Simulation summary

natisite-type GeNa2O5Ti(101) surface; DFT-r2SCAN; surface energy 0.72 J/m2
thallium hexafluoroantimonate(0001) surface (space group R-3); r2SCAN+rVV10; surface energy 0.28 J/m2